{"compound": "ZnCdSi₂As₄", "space_group": "P222₁", "method": "hybrid DFT (HSE06)", "calculated energy band gap [eV]": 1.65}
{"compound": "LiLuC (lithium lutetium carbide)", "space_group": "P6̄2m", "method": "DFT (r2SCAN)", "enthalpy of formation [eV per atom]": -0.20}
{"compound": "PbP₂O₆", "space_group": "C2", "experimental value": "PbP2O6 (amorphous): refractive index 1.772 (at 546.1 nm)", "method": "r2SCAN, of the electrons alone, at long wavelengths", "RI": 1.665, "birefringence Δn": 0.050}
{"compound": "intermetallic Li₃TbTl₄", "space_group": "Im3̄m", "method": "DFT (r2SCAN)", "density ρ [g/cm^3]": 8.91, "energy relative to competing phases [meV/atom]": -2, "total DOS at the Fermi energy [per eV per atom]": 0.39}
{"compound": "LiSrIrH₆ (lithium strontium iridium hydride)", "space_group": "F4̄3m", "method": "DFT (r2SCAN)", "net spin moment [Bohr magnetons per atom]": 0.00}
{"compound": "SrPdP", "space_group": "P63/mmc", "method": "DFT (r2SCAN)", "calculated energy band gap [eV]": 0.00}
{"compound": "GaAlTe₄ (gallium aluminum telluride)", "space_group": "Cm", "method": "HSE06+D3", "volume per atom [Å3/atom]": 29.5}
{"compound": "SrTeO₃", "space_group": "P1", "method": "DFT (r2SCAN)", "enthalpy of formation [eV per atom]": -2.06}
{"compound": "TlAgSe", "space_group": "Pnma", "method": "r2SCAN+rVV10", "lowest zone-center optical phonon frequency [cm-1]": 24, "frequency of the highest optical mode at the Γ point (LO–TO splitting included) [cm-1]": 162, "mean wavenumber of the polar vibrational modes [cm-1]": 53}
{"compound": "A15 Zr3Au", "space_group": "Pm-3n", "method": "DFT-PBEsol", "phonon-limited (1/ρ)(dρ/dT) at T = 300 K [% per K]": 0.35}
{"compound": "LaCu3BeSi", "space_group": "P-6m2", "method": "DFT-PBEsol", "density ρ [g/cm^3]": 6.87, "total DOS at the Fermi energy [per eV per atom]": 0.54}
{"compound": "CsRhSb (cesium rhodium antimonide)", "space_group": "P4/nmm", "method": "optB88-vdW", "net spin moment [Bohr magnetons per atom]": 0.00}
{"compound": "La₂Sn₂O₇ (lanthanum tin oxide)", "space_group": "Fd3̄m", "method": "DFT (r2SCAN)", "remark": "without LO-TO splitting", "highest phonon wavenumber at q = 0 (without LO–TO splitting) [cm-1]": 686}
{"compound": "Pb2In2Te3", "space_group": "R-3m", "method": "r2SCAN with spin-orbit coupling", "r2SCAN+SOC band gap [eV]": 0.00}
{"compound": "Ta₂MoH₂ (tantalum molybdenum hydride)", "space_group": "C2/m", "method": "DFT (r2SCAN)", "enthalpy of formation [eV per atom]": -0.15}
{"compound": "K2Pd5Se6", "space_group": "P-3m1", "system": "element: Pd", "method": "r2SCAN, with a core hole", "mean Pd 3d5/2 core-level binding energy from core-hole calculations [eV]": 336.17, "range of Pd 3d5/2 core-level binding energies across sites [eV]": 2.11}
{"compound": "SrBa₃B₈S₁₆", "space_group": "P222", "method": "DFT (r2SCAN)", "thermal-conductivity-weighted median phonon mean free path at 300 K from r2SCAN BTE calculations [nm]": 23.9, "mean κ_lat at 300 K with no phonon–isotope scattering (r2SCAN phonon BTE) [W/m·K]": 6.95, "four-phonon contribution to the total scattering rate of heat-carrying phonons at 300 K (BTE, r2SCAN) [%]": 5}
{"compound": "Sr2H2(BH4)Br", "space_group": "R3m", "system": "wavelength: 1064", "method": "at 1064 nm, r2SCAN carried to HSE06's gap by Miller's rule", "maximum phase-matched d_eff at 1064 nm [pm/V]": 1.17, "NLO FOM d²/n³ (phase-matched, 1064 nm) [pm²/V²]": 0.273, "powder d_eff (λ = 1064 nm) [pm/V]": 1.08, "maximum SHG coefficient d for parallel pump and harmonic polarizations at 1064 nm [pm/V]": 1.72}
{"compound": "BaIr₂P₂ (barium iridium phosphide)", "space_group": "I4/mmm", "method": "DFT (LDA)", "net spin moment [Bohr magnetons per atom]": 0.00}
{"compound": "AcLaO₂F₂", "space_group": "P4̄m2", "method": "DFT (r2SCAN)", "density ρ [g/cm^3]": 7.23, "energy relative to competing phases [meV/atom]": 51, "E_coh [eV per atom]": 6.58}
{"compound": "Li4BaZn4", "space_group": "P-3m1", "method": "DFT-PBEsol", "lowest zone-center optical phonon frequency [cm-1]": 43, "ω_max(Γ) without LO-TO splitting [cm-1]": 378, "frequency of Ba vibrating in phase with its periodic images [cm-1]": 58}
{"compound": "HfCo₂B₂ (hafnium cobalt boride)", "space_group": "I4/mmm", "method": "DFT (r2SCAN)", "volume per atom [Å3/atom]": 10.0}
{"compound": "Ba2ZnO2Te", "space_group": "P4/mmm", "method": "DFT (r2SCAN)", "electron effective mass m* [m0]": 0.26}
{"compound": "InHf₄N₃ (indium hafnium nitride)", "space_group": "P6₃/mmc", "method": "DFT (r2SCAN)", "net spin moment [Bohr magnetons per atom]": 0.00}